Computed values

Compound & Symmetry & System & Method & Maximum PF/τ at 300 K [×10¹⁰ W/(m K² s)] & Maximum PF/τ at 600 K [×10¹⁰ W/(m K² s)] & Maximum PF/τ at 900 K [×10¹⁰ W/(m K² s)] \\
\hline
Ag2CdSnSeS3 & Cm & electrons & HSE06 + spin-orbit coupling & 1.5 & 4.2 & 7.4 \\